{"compound": "Li4PdGaO6", "space_group": "C2", "method": "DFT (r2SCAN)", "local magnetic moment on Pd [μB]": 0.24}
{"compound": "CeCm4O10", "space_group": "I4/mmm", "method": "DFT (r2SCAN)", "local magnetic moment on Ce [μB]": 0.07}